Computed values

Cs2KBiF6 (space group Fm-3m) was studied in r2SCAN, where its energy separation ΔE to the next valence band equals 2.06 eV.
Within r2SCAN, monoclinic Hf₂V₂O₁₂S (space group Cc) is found to have an energy separation ΔE to the next valence band of 0.04 eV.
KHC4O4F2 (space group Pbcm) was studied in r²SCAN+rVV10, where its energy separation ΔE to the next valence band equals 0.00 eV.
KLuTe2 (space group R-3m) was studied in r²SCAN+rVV10, where its energy separation ΔE to the next valence band equals 0.00 eV.
Within r²SCAN+rVV10, monoclinic C₁₄H₈Cu₂N₆O (space group C2/c) is found to have an energy separation ΔE to the next valence band of 0.00 eV.
Within r2SCAN, NaAgTc2O8 (space group P-3m1) is found to have an energy separation ΔE to the next valence band of 0.00 eV.
rhombohedral HfSc₃Li₃S₈ (space group R3̄m) was studied in r2SCAN, where its energy separation ΔE to the next valence band equals 0.00 eV.
orthorhombic Ca₃SbP (space group Pmmn) was studied in r²SCAN+rVV10, where its energy separation ΔE to the next valence band equals 0.12 eV.
Within r²SCAN+rVV10, Sr(PF6)2 (space group P-4m2) is found to have an energy separation ΔE to the next valence band of 0.00 eV.
Within r²SCAN+rVV10, orthorhombic C₂H₆Cd₃I₆N₂O₂ (space group Pnnm) is found to have an energy separation ΔE to the next valence band of 0.00 eV.
Within r²SCAN+rVV10, rhombohedral LaNaSeS (space group R3m) is found to have an energy separation ΔE to the next valence band of 0.00 eV.
NaLiTa2S4 (space group P-3m1) was studied in r2SCAN, where its energy separation ΔE to the next valence band equals 0.73 eV.
orthorhombic barium triselenide (space group Cmcm) was studied in r²SCAN+rVV10, where its energy separation ΔE to the next valence band equals 1.06 eV.
tetragonal Zr₆Ba₂BCl₁₇ (space group I4/m) was studied in r²SCAN+rVV10, where its energy separation ΔE to the next valence band equals 0.00 eV.
KAu2AsS4 (space group I222) was studied in r²SCAN+rVV10, where its energy separation ΔE to the next valence band equals 0.71 eV.
cubic CdMg₃Po₄ (space group P4̄3m) was studied in r²SCAN+rVV10, where its energy separation ΔE to the next valence band equals 0.00 eV.